Relaxed structures from a DFT study of the etch step (*O)SiCl3 + HCl(g) → *OH + SiCl4(g) (HCl breaking the last Si-O back bond; once the site has reacted with 1 HCl) on α-quartz SiO2(0001) with 9.7 geminal silanols per nm²

They can include metastable forms, forms that only their symmetry keeps from distorting, and reference structures, such as a clean host or a free molecule. Many lattices were held, and may come from another functional. Learned potentials proposed many of the starting structures, and made any amorphous part.

A slab (4 Cl, 28 H, 82 O and 35 Si atoms), relaxed in r2SCAN+rVV10 with the first 56 atoms held:
149
Lattice="12.8783 0 0 -6.4392 11.153 0 0 0 25" pbc="T T F"
O 4.898 0.035 6
H 0.004 0.703 6.009
O 0.299 1.628 6
H 8.283 2.296 6.009
O 8.578 3.221 6
H 3.683 3.89 6.009
O 3.978 4.815 6
H -0.916 5.483 6.009
O -0.621 6.408 6
H 7.363 7.076 6.009
O 7.658 8.001 6
H 2.764 8.669 6.009
O 3.058 9.595 6
H -1.836 10.263 6.009
H 6.634 0.006 6.192
H 2.035 1.599 6.192
H 10.314 3.192 6.192
H 5.714 4.786 6.192
H 1.115 6.379 6.192
H -3.484 7.972 6.192
H 4.794 9.565 6.192
O 7.541 0.274 6.441
O 2.942 1.867 6.441
O -1.658 3.46 6.441
O 6.621 5.053 6.441
O 2.022 6.647 6.441
O -2.578 8.24 6.441
O 5.701 9.833 6.441
Si 4.106 0.968 7.098
Si -0.493 2.562 7.098
Si 7.786 4.155 7.098
Si 3.187 5.748 7.098
Si -1.413 7.341 7.098
Si 6.866 8.935 7.098
Si 2.267 10.528 7.098
O 9.677 0.513 7.697
O 5.077 2.107 7.697
O 0.478 3.7 7.697
O 8.757 5.293 7.697
O 4.157 6.887 7.697
O -0.442 8.48 7.697
O -5.042 10.073 7.697
O -0.869 1.538 8.291
O 7.41 3.131 8.291
O 2.81 4.724 8.291
O -1.789 6.317 8.291
O 6.49 7.911 8.291
O 1.891 9.504 8.291
O -2.709 11.097 8.291
Si 10.744 0.739 8.89
Si 6.144 2.333 8.89
Si 1.545 3.926 8.89
Si -3.054 5.519 8.89
Si 5.225 7.113 8.89
Si 0.625 8.706 8.89
Si -3.974 10.299 8.89
O 10.35 4.087 9.407
O 4.823 10.472 9.442
O 2.078 2.533 9.516
O 5.731 5.712 9.496
O 1.125 7.31 9.521
O -3.473 8.887 9.486
O 6.487 0.914 9.582
O 1.821 0.001 10.107
O 9.988 1.544 10.054
O 5.471 3.196 10.08
O 0.858 4.768 10.075
O 9.144 6.363 10.095
O 4.521 7.934 10.082
O -0.104 9.551 10.094
Si 9.945 3.06 10.581
Si 4.474 9.443 10.633
Si 1.794 1.494 10.725
Si 5.425 4.676 10.698
Si 0.828 6.248 10.708
Si -3.737 7.863 10.712
Si -0.185 11.012 10.795
O 8.461 3.389 11.096
O 2.992 9.696 11.204
O 0.309 1.751 11.318
O 3.95 4.866 11.321
O -0.641 6.447 11.332
O 7.708 8.174 11.39
O 4.881 0.045 11.683
O 10.995 3.216 11.782
O -2.596 8.062 11.837
O 5.559 9.659 11.8
O 7.445 0.089 11.866
O 2.904 1.701 11.902
O 6.521 4.919 11.872
O 1.946 6.438 11.87
Si 7.908 4.247 12.349
Si -0.517 2.65 12.379
Si 2.353 10.561 12.407
Si 3.236 5.699 12.505
Si -1.326 7.324 12.506
Si 6.876 9.03 12.475
Si 4.193 1.136 12.696
O 0.368 3.927 12.816
O 9.837 0.528 12.901
O 9.005 5.31 12.856
O -0.228 8.388 13.034
O -5.042 10.242 13.032
O 5.332 2.232 13.061
O 4.291 6.736 13.12
O 7.692 3.245 13.59
O -0.829 1.706 13.676
O 2.762 4.696 13.698
O 6.456 8.12 13.725
O 2.054 9.59 13.662
H -5.484 10.741 13.738
O -1.745 6.418 13.771
H -3.823 9.477 14.041
Si 1.357 4.021 14.093
O 3.726 0.661 14.224
Si 10.805 0.774 14.18
Si 6.466 2.427 14.222
Si -2.949 5.415 14.207
Si 0.82 8.713 14.221
Si 5.289 7.181 14.321
O 1.624 2.472 14.531
H 0.794 1.967 14.583
O -2.073 4.121 14.666
O 5.112 10.62 14.737
O 7.137 1.093 14.829
O 1.54 7.447 14.921
Cl -3.215 8.749 14.949
H 6.749 0.215 15.045
O 6.131 6.008 15.03
H 4.688 9.793 15.048
H 10.36 3.347 15.065
H 1.09 6.599 15.134
O 0.635 4.925 15.244
H 5.876 5.076 15.197
H 8.994 1.442 15.284
O 9.957 1.601 15.302
H -0.331 4.765 15.262
H 8.089 6.1 15.311
H 3.431 7.863 15.339
O 0.064 9.694 15.288
O 5.911 3.415 15.394
O 4.383 8.073 15.353
O 9.007 5.818 15.46
H -0.871 9.524 15.472
Si 3.23 0.885 15.755
H 5.214 3.118 15.999
Cl 1.4 0.096 16.164
Cl 3.32 2.73 16.708
Cl -1.899 11.079 17.004

A slab (4 Cl, 28 H, 82 O and 35 Si atoms), relaxed in r2SCAN+rVV10 with the first 56 atoms held:
149
Lattice="12.8783 0 0 -6.4392 11.153 0 0 0 25" pbc="T T F"
O 4.898 0.035 6
H 0.004 0.703 6.009
O 0.299 1.628 6
H 8.283 2.296 6.009
O 8.578 3.221 6
H 3.683 3.89 6.009
O 3.978 4.815 6
H -0.916 5.483 6.009
O -0.621 6.408 6
H 7.363 7.076 6.009
O 7.658 8.001 6
H 2.764 8.669 6.009
O 3.058 9.595 6
H -1.836 10.263 6.009
H 6.634 0.006 6.192
H 2.035 1.599 6.192
H 10.314 3.192 6.192
H 5.714 4.786 6.192
H 1.115 6.379 6.192
H -3.484 7.972 6.192
H 4.794 9.565 6.192
O 7.541 0.274 6.441
O 2.942 1.867 6.441
O -1.658 3.46 6.441
O 6.621 5.053 6.441
O 2.022 6.647 6.441
O -2.578 8.24 6.441
O 5.701 9.833 6.441
Si 4.106 0.968 7.098
Si -0.493 2.562 7.098
Si 7.786 4.155 7.098
Si 3.187 5.748 7.098
Si -1.413 7.341 7.098
Si 6.866 8.935 7.098
Si 2.267 10.528 7.098
O 9.677 0.513 7.697
O 5.077 2.107 7.697
O 0.478 3.7 7.697
O 8.757 5.293 7.697
O 4.157 6.887 7.697
O -0.442 8.48 7.697
O -5.042 10.073 7.697
O -0.869 1.538 8.291
O 7.41 3.131 8.291
O 2.81 4.724 8.291
O -1.789 6.317 8.291
O 6.49 7.911 8.291
O 1.891 9.504 8.291
O -2.709 11.097 8.291
Si 10.744 0.739 8.89
Si 6.144 2.333 8.89
Si 1.545 3.926 8.89
Si -3.054 5.519 8.89
Si 5.225 7.113 8.89
Si 0.625 8.706 8.89
Si -3.974 10.299 8.89
O 6.654 0.912 9.454
O 2.055 2.528 9.529
O 10.298 4.108 9.502
O 5.698 5.691 9.48
O 1.075 7.283 9.496
O -3.495 8.879 9.47
O 4.789 10.47 9.475
O 10.056 1.572 10.088
O 5.473 3.157 10.106
O 0.849 4.756 10.088
O 9.129 6.378 10.091
O 4.517 7.938 10.082
O -0.058 9.54 10.087
O -4.646 11.138 10.097
Si 1.762 1.472 10.725
Si 10.009 3.062 10.701
Si 5.422 4.659 10.691
Si 0.806 6.244 10.703
Si -3.756 7.876 10.707
Si 4.458 9.436 10.673
Si -0.112 11.043 10.66
O 4.851 0.132 11.248
O 0.285 1.701 11.34
O 8.543 3.27 11.345
O 2.985 9.687 11.285
O 3.961 4.854 11.355
O -0.639 6.413 11.409
O 7.726 8.205 11.454
O 7.411 0.116 11.84
O -1.742 3.277 11.841
O 6.557 4.913 11.814
O 1.956 6.482 11.815
O -2.587 8.109 11.795
O 5.546 9.633 11.843
O 2.851 1.628 11.92
Si 2.314 10.605 12.435
Si 4.17 0.891 12.506
Si -0.429 2.599 12.479
Si 7.852 4.21 12.467
Si 3.258 5.796 12.465
Si -1.339 7.382 12.501
Si 6.872 9.041 12.541
O 9.793 0.584 12.919
O 0.625 3.701 13.002
O 8.943 5.286 12.967
O 4.32 6.888 12.977
O -0.241 8.459 12.986
O 5.228 1.945 13.114
O -5.126 10.291 13.13
H -3.463 10.538 13.598
O 1.941 9.729 13.744
O -2.603 10.997 13.71
O -0.836 1.686 13.755
O 7.384 3.361 13.757
O 2.807 4.957 13.774
O -1.855 6.615 13.825
O 6.466 8.129 13.804
H -5.644 10.823 13.756
Si 10.737 0.834 14.22
Si 6.183 2.441 14.323
Si 1.533 4.107 14.28
Si -3.02 5.576 14.283
Si 5.227 7.216 14.287
Si 0.652 8.895 14.262
O -2.12 4.326 14.814
H -1.178 10.057 14.791
O 4.96 10.664 14.841
O 2.269 2.86 15.028
O 5.97 5.957 14.972
O 6.998 1.284 15.112
H 10.345 3.489 15.115
O 1.331 7.693 15.106
H 4.528 9.821 15.083
H -0.357 4.813 15.206
H 5.565 5.087 15.17
H 0.92 6.817 15.249
O -0.297 9.879 15.17
H 6.647 0.379 15.26
H 8.925 1.607 15.295
O 9.891 1.756 15.273
H 4.296 3.172 15.286
O 5.249 3.368 15.302
O 0.602 5.012 15.27
H 7.954 6.173 15.302
H 3.329 7.883 15.3
O 4.284 8.076 15.313
O 8.915 6.164 15.45
H 1.768 2.244 15.578
Cl -3.458 8.988 16.451
Cl 0.941 0.388 16.721
Cl 4.185 0.842 17.207
Si -3.786 10.7 17.452
Cl -4.049 10.327 19.415

A slab (4 Cl, 28 H, 82 O and 35 Si atoms), relaxed in r2SCAN+rVV10 with the first 56 atoms held:
149
Lattice="12.8783 0 0 -6.4392 11.153 0 0 0 25" pbc="T T F"
O 4.898 0.035 6
H 0.004 0.703 6.009
O 0.299 1.628 6
H 8.283 2.296 6.009
O 8.578 3.221 6
H 3.683 3.89 6.009
O 3.978 4.815 6
H -0.916 5.483 6.009
O -0.621 6.408 6
H 7.363 7.076 6.009
O 7.658 8.001 6
H 2.764 8.669 6.009
O 3.058 9.595 6
H -1.836 10.263 6.009
H 6.634 0.006 6.192
H 2.035 1.599 6.192
H 10.314 3.192 6.192
H 5.714 4.786 6.192
H 1.115 6.379 6.192
H -3.484 7.972 6.192
H 4.794 9.565 6.192
O 7.541 0.274 6.441
O 2.942 1.867 6.441
O -1.658 3.46 6.441
O 6.621 5.053 6.441
O 2.022 6.647 6.441
O -2.578 8.24 6.441
O 5.701 9.833 6.441
Si 4.106 0.968 7.098
Si -0.493 2.562 7.098
Si 7.786 4.155 7.098
Si 3.187 5.748 7.098
Si -1.413 7.341 7.098
Si 6.866 8.935 7.098
Si 2.267 10.528 7.098
O 9.677 0.513 7.697
O 5.077 2.107 7.697
O 0.478 3.7 7.697
O 8.757 5.293 7.697
O 4.157 6.887 7.697
O -0.442 8.48 7.697
O -5.042 10.073 7.697
O -0.869 1.538 8.291
O 7.41 3.131 8.291
O 2.81 4.724 8.291
O -1.789 6.317 8.291
O 6.49 7.911 8.291
O 1.891 9.504 8.291
O -2.709 11.097 8.291
Si 10.744 0.739 8.89
Si 6.144 2.333 8.89
Si 1.545 3.926 8.89
Si -3.054 5.519 8.89
Si 5.225 7.113 8.89
Si 0.625 8.706 8.89
Si -3.974 10.299 8.89
O 6.569 0.906 9.509
O 2.058 2.535 9.537
O 10.326 4.1 9.466
O 5.704 5.695 9.481
O 1.1 7.297 9.504
O -3.478 8.887 9.484
O 4.806 10.467 9.453
O 10.04 1.56 10.079
O 5.472 3.169 10.099
O 0.855 4.776 10.085
O 9.151 6.373 10.098
O 4.489 7.929 10.065
O -0.079 9.541 10.094
O -4.639 11.149 10.087
Si 4.44 9.431 10.637
Si 1.759 1.472 10.725
Si 9.996 3.061 10.657
Si 5.42 4.665 10.691
Si 0.836 6.26 10.716
Si -3.748 7.873 10.715
Si -0.151 11.026 10.721
O 8.514 3.305 11.238
O 2.957 9.713 11.203
O 0.269 1.691 11.315
O 3.961 4.85 11.355
O -0.593 6.48 11.435
O 7.695 8.164 11.397
O 4.853 0.075 11.453
O -1.785 3.255 11.826
O 6.547 4.923 11.821
O 1.988 6.486 11.834
O -2.596 8.099 11.829
O 5.497 9.596 11.829
O 7.411 0.118 11.859
O 2.845 1.659 11.927
Si -0.464 2.583 12.444
Si 7.87 4.217 12.406
Si 2.329 10.599 12.398
Si 3.276 5.773 12.491
Si -1.335 7.398 12.545
Si 6.872 9.051 12.474
Si 4.148 0.98 12.596
O 9.811 0.568 12.893
O 0.577 3.715 12.93
O 8.972 5.277 12.91
O -5.108 10.327 12.903
O 4.357 6.83 13.029
O -0.29 8.49 13.131
O 5.194 2.072 13.167
H -5.591 10.935 13.479
O -0.826 1.661 13.729
O 7.48 3.307 13.672
O 2.015 9.661 13.675
O 2.793 4.888 13.764
O -1.833 6.542 13.818
O 6.504 8.17 13.774
O 3.726 0.096 13.905
Si 10.745 0.807 14.204
Si 1.46 4.113 14.216
Si -3.003 5.5 14.247
Si 6.293 2.432 14.311
Si 5.309 7.218 14.291
Si 0.809 8.788 14.284
O -2.092 4.244 14.746
O 4.943 10.641 14.842
O 7.094 1.183 14.952
O 2.027 2.821 15.046
O 6.118 5.989 14.957
O 1.51 7.499 14.954
H 10.37 3.419 15.079
H -0.412 4.847 15.144
H 1.047 6.644 15.119
H 4.528 9.787 15.076
H 6.74 0.308 15.215
O 0.549 5.057 15.184
H 5.755 5.113 15.208
H 8.94 1.577 15.266
O 9.904 1.736 15.253
H 1.398 2.126 15.294
H 7.978 6.104 15.29
H 3.421 7.796 15.336
O 4.363 8.048 15.337
O 5.615 3.424 15.414
O 8.936 6.007 15.449
O 0.148 9.766 15.427
Si -3.157 10.804 15.366
Cl -2.908 8.822 15.631
Cl -5.106 11.138 15.878
H -0.539 9.391 15.99
H 4.954 3.141 16.058
H 2.675 3.476 16.582
Cl 4.383 0.632 16.777
Cl 3.302 4.062 17.57

A slab (4 Cl, 28 H, 82 O and 35 Si atoms), relaxed in r2SCAN+rVV10 with the first 56 atoms held:
149
Lattice="12.8783 0 0 -6.4392 11.153 0 0 0 25" pbc="T T F"
O 4.898 0.035 6
H 0.004 0.703 6.009
O 0.299 1.628 6
H 8.283 2.296 6.009
O 8.578 3.221 6
H 3.683 3.89 6.009
O 3.978 4.815 6
H -0.916 5.483 6.009
O -0.621 6.408 6
H 7.363 7.076 6.009
O 7.658 8.001 6
H 2.764 8.669 6.009
O 3.058 9.595 6
H -1.836 10.263 6.009
H 6.634 0.006 6.192
H 2.035 1.599 6.192
H 10.314 3.192 6.192
H 5.714 4.786 6.192
H 1.115 6.379 6.192
H -3.484 7.972 6.192
H 4.794 9.565 6.192
O 7.541 0.274 6.441
O 2.942 1.867 6.441
O -1.658 3.46 6.441
O 6.621 5.053 6.441
O 2.022 6.647 6.441
O -2.578 8.24 6.441
O 5.701 9.833 6.441
Si 4.106 0.968 7.098
Si -0.493 2.562 7.098
Si 7.786 4.155 7.098
Si 3.187 5.748 7.098
Si -1.413 7.341 7.098
Si 6.866 8.935 7.098
Si 2.267 10.528 7.098
O 9.677 0.513 7.697
O 5.077 2.107 7.697
O 0.478 3.7 7.697
O 8.757 5.293 7.697
O 4.157 6.887 7.697
O -0.442 8.48 7.697
O -5.042 10.073 7.697
O -0.869 1.538 8.291
O 7.41 3.131 8.291
O 2.81 4.724 8.291
O -1.789 6.317 8.291
O 6.49 7.911 8.291
O 1.891 9.504 8.291
O -2.709 11.097 8.291
Si 10.744 0.739 8.89
Si 6.144 2.333 8.89
Si 1.545 3.926 8.89
Si -3.054 5.519 8.89
Si 5.225 7.113 8.89
Si 0.625 8.706 8.89
Si -3.974 10.299 8.89
O 4.801 10.464 9.449
O 6.558 0.905 9.521
O 2.054 2.529 9.524
O 10.318 4.107 9.49
O 5.722 5.699 9.473
O 1.082 7.278 9.467
O -3.479 8.889 9.489
O 10.073 1.569 10.096
O 5.471 3.176 10.092
O 0.86 4.765 10.096
O 9.143 6.374 10.093
O 4.497 7.931 10.069
O -0.072 9.528 10.099
O -4.644 11.147 10.084
Si 4.452 9.434 10.644
Si 1.76 1.472 10.717
Si 10.043 3.066 10.697
Si 5.442 4.672 10.685
Si 0.825 6.262 10.694
Si -3.754 7.87 10.716
Si -0.157 11.012 10.724
O 2.969 9.709 11.218
O 0.287 1.69 11.336
O 8.569 3.274 11.322
O 3.985 4.885 11.347
O 4.838 0.021 11.449
O -0.596 6.473 11.429
O 7.691 8.158 11.405
O -1.707 3.288 11.836
O 6.583 4.915 11.804
O 1.993 6.538 11.777
O -2.603 8.083 11.833
O 5.519 9.616 11.828
O 7.401 0.098 11.868
O 2.865 1.666 11.898
Si 7.887 4.219 12.442
Si 3.288 5.855 12.437
Si 2.322 10.585 12.41
Si -0.417 2.574 12.492
Si -1.334 7.392 12.541
Si 6.888 9.063 12.481
Si 4.16 0.981 12.561
O 9.779 0.569 12.915
O 8.985 5.28 12.95
O 4.361 6.939 12.941
O -5.062 10.32 12.903
O 5.257 2.088 13.014
O 0.68 3.626 13.036
O -0.295 8.494 13.113
H -5.495 10.912 13.536
O -0.851 1.64 13.735
O 7.441 3.36 13.735
O 2.816 5.022 13.739
O 2.008 9.642 13.685
O -1.804 6.539 13.827
O 6.507 8.193 13.792
O 3.768 0.218 13.948
Si 10.723 0.806 14.219
Si 5.281 7.251 14.247
Si 6.245 2.421 14.254
Si 1.6 4.105 14.273
Si -2.964 5.493 14.272
Si 0.784 8.785 14.285
O -2.054 4.237 14.765
O 6.037 5.954 14.864
O 4.892 10.636 14.875
O 7.029 1.216 14.983
H 3.342 2.997 15.004
O 1.467 7.492 14.966
O 2.373 2.921 15.094
H 10.403 3.411 15.092
H 5.57 5.137 15.105
H 1.026 6.631 15.145
H 4.466 9.788 15.1
H 6.69 0.321 15.211
H -0.321 4.741 15.197
H 8.925 1.607 15.273
O 9.888 1.758 15.258
O 5.269 3.273 15.282
O 0.635 4.954 15.279
H 8.03 6.126 15.298
H 3.387 7.77 15.318
O 4.328 8.026 15.325
O 0.115 9.779 15.41
Si -3.212 10.881 15.371
O 8.974 5.991 15.484
Cl -2.989 8.876 15.531
Cl 1.305 0.133 15.822
H -0.625 9.432 15.922
H 5.335 3.129 16.235
Cl 4.344 0.569 16.866
H 2.704 3.55 16.93
Cl 3.412 4.144 17.842

A slab (4 Cl, 28 H, 82 O and 35 Si atoms), relaxed in r2SCAN+rVV10 with the first 56 atoms held:
149
Lattice="12.8783 0 0 -6.4392 11.153 0 0 0 25" pbc="T T F"
O 4.898 0.035 6
H 0.004 0.703 6.009
O 0.299 1.628 6
H 8.283 2.296 6.009
O 8.578 3.221 6
H 3.683 3.89 6.009
O 3.978 4.815 6
H -0.916 5.483 6.009
O -0.621 6.408 6
H 7.363 7.076 6.009
O 7.658 8.001 6
H 2.764 8.669 6.009
O 3.058 9.595 6
H -1.836 10.263 6.009
H 6.634 0.006 6.192
H 2.035 1.599 6.192
H 10.314 3.192 6.192
H 5.714 4.786 6.192
H 1.115 6.379 6.192
H -3.484 7.972 6.192
H 4.794 9.565 6.192
O 7.541 0.274 6.441
O 2.942 1.867 6.441
O -1.658 3.46 6.441
O 6.621 5.053 6.441
O 2.022 6.647 6.441
O -2.578 8.24 6.441
O 5.701 9.833 6.441
Si 4.106 0.968 7.098
Si -0.493 2.562 7.098
Si 7.786 4.155 7.098
Si 3.187 5.748 7.098
Si -1.413 7.341 7.098
Si 6.866 8.935 7.098
Si 2.267 10.528 7.098
O 9.677 0.513 7.697
O 5.077 2.107 7.697
O 0.478 3.7 7.697
O 8.757 5.293 7.697
O 4.157 6.887 7.697
O -0.442 8.48 7.697
O -5.042 10.073 7.697
O -0.869 1.538 8.291
O 7.41 3.131 8.291
O 2.81 4.724 8.291
O -1.789 6.317 8.291
O 6.49 7.911 8.291
O 1.891 9.504 8.291
O -2.709 11.097 8.291
Si 10.744 0.739 8.89
Si 6.144 2.333 8.89
Si 1.545 3.926 8.89
Si -3.054 5.519 8.89
Si 5.225 7.113 8.89
Si 0.625 8.706 8.89
Si -3.974 10.299 8.89
O 6.57 0.905 9.509
O 2.049 2.526 9.517
O 10.313 4.107 9.491
O 5.72 5.698 9.474
O 1.098 7.287 9.482
O -3.473 8.893 9.494
O 4.793 10.465 9.461
O 10.062 1.57 10.09
O 5.471 3.17 10.094
O 0.868 4.769 10.097
O 9.146 6.378 10.094
O 4.493 7.928 10.069
O -0.08 9.529 10.094
O -4.653 11.147 10.081
Si 4.437 9.428 10.649
Si 1.749 1.473 10.711
Si 10.024 3.064 10.692
Si 5.433 4.667 10.682
Si 0.843 6.264 10.705
Si -3.747 7.873 10.72
Si -0.16 11.017 10.712
O 2.953 9.692 11.225
O 0.276 1.701 11.329
O 8.55 3.278 11.317
O 3.971 4.87 11.333
O 4.829 0.044 11.416
O -0.584 6.479 11.427
O 7.7 8.17 11.41
O -1.735 3.282 11.84
O 6.565 4.913 11.811
O 2.002 6.521 11.805
O -2.597 8.079 11.841
O 5.502 9.599 11.836
O 7.393 0.098 11.859
O 2.849 1.672 11.893
Si 7.869 4.215 12.444
Si 2.307 10.58 12.41
Si 4.152 0.989 12.542
Si -0.436 2.58 12.485
Si 3.296 5.816 12.454
Si -1.325 7.387 12.545
Si 6.879 9.062 12.484
O 9.783 0.558 12.896
O 8.962 5.286 12.949
O -5.103 10.341 12.91
O 5.236 2.087 13.023
O 0.64 3.653 13.029
O 4.392 6.869 12.975
O -0.294 8.483 13.136
H -5.595 10.969 13.459
O -0.849 1.629 13.728
O 7.441 3.36 13.742
O 2.828 4.956 13.741
O 1.986 9.66 13.699
O -1.797 6.507 13.815
O 6.518 8.181 13.791
O 3.755 0.176 13.897
Si 10.72 0.788 14.204
Si -2.953 5.458 14.245
Si 6.214 2.455 14.266
Si 1.579 4.091 14.269
Si 5.316 7.219 14.27
Si 0.786 8.777 14.31
O -2.072 4.189 14.733
O 7.014 1.22 14.943
O 6.111 5.967 14.925
O 4.905 10.621 14.852
O 2.356 2.884 15.042
O 1.507 7.486 14.958
H 10.373 3.367 15.06
H 4.485 9.77 15.081
H 6.641 0.371 15.247
H 8.907 1.585 15.243
O 9.874 1.726 15.247
H 5.697 5.108 15.151
H 1.061 6.633 15.167
H 4.385 3.195 15.341
O 5.34 3.37 15.306
H -0.296 4.789 15.263
O 0.664 4.976 15.29
H 8.053 6.088 15.344
H 3.402 7.766 15.293
O 4.347 8.007 15.327
Si -3.191 10.839 15.324
O 9.01 5.965 15.493
Cl -3.061 8.84 15.456
O 0.102 9.728 15.458
H 1.833 2.278 15.584
Cl 1.318 0.132 15.835
H -0.485 9.304 16.095
Cl 4.363 0.55 16.794
H -2.69 6.301 16.916
Cl -1.558 6.453 17.542
